Computed values

With PBE0-D3(BJ)//ωB97X-D3(BJ), we obtain for the gas-phase dissociative electron attachment e⁻ + GaMeF2 → GaF2 + CH3⁻ (remark: not checked against measurements) an E_th (thermochemical, 0 K) of 3.30 eV.
With r2SCAN-D4//ωB97X-D3(BJ), we obtain for the gas-phase dissociative electron attachment e⁻ + GaMe2(OiPr) → GaMe2⁻ + OiPr (remark: not checked against measurements) an E_th (thermochemical, 0 K) of 3.05 eV.
With B2GP-PLYP-D3(BJ)//ωB97X-D3(BJ), we obtain for the gas-phase ion-pair formation e⁻ + SiH3CH2SiH2Me → SiH3CHSiH2CH3⁺ (rearranged) + H⁻ + e⁻ (parent molecule: 1,3-disilabutane) (remark: not checked against measurements) an E_th (thermochemical, 0 K) of 9.57 eV.
Calculations on the gas-phase dissociative ionization e⁻ + BMeI → BMe⁺ + I + 2 e⁻ with B2GP-PLYP-D3(BJ)//ωB97X-D3(BJ) (remark: not checked against measurements) yield an E_th (thermochemical, 0 K) of 11.14 eV.